Q: What does DFT (r2SCAN) give for orthorhombic RuSb [#62]?
A: The lowest plasmon is 20.64 eV and the width of hyperbolic range is 0.00 eV.

Task: estimate the DFT (r2SCAN) result for tetragonal Rh₃Sn [#139].
Answer: lowest plasmon 21.05 eV

Q: What does DFT (r2SCAN) give for alpha-iron disilicide?
A: The lowest plasmon is 21.40 eV and the width of hyperbolic range is 0.00 eV.

Task: estimate the DFT (r2SCAN) result for cubic Fe₁₃Si₃ [#221].
Answer: lowest plasmon 18.55 eV